DFT results

Crystal; Case; Method; Remark; Log10 of the uptake rate on W(110) over that on Si3N4 (250 °C); Log10 of the uptake rate on W(110) over that on Si3N4 (400 °C); Log10 of the uptake rate on W(110) over that on Si3N4 (550 °C)
bare W(110) versus amorphous Si3N4 with 4.3 NH2 and 4.3 NH per nm²; "initial uptake of MoCl5 after the inhibitor butyl(dimethylamino)dimethylsilane (100 Pa; a layer with a one-molecule gap in each cell wherever it stays), precursor at 10 Pa"; transition-state theory on r²SCAN+rVV10 (no better than guessing on published processes); "this method missed its lab check on sticking probabilities; first steps on ideal surfaces, not a film's selectivity; one patch of a glass that a learned potential made; the slab has a lower form; this approach missed its lab check on selectivity; uptake on Si3N4 may be too high; uptake on W(110) is rough"; 0.0; 0.1; 0.5